Computed values

Formula  Space group  Functional  Remark  Top optical phonon [cm⁻¹]
orthorhombic TaSiP2  No. 38  HSE  without LO-TO splitting  494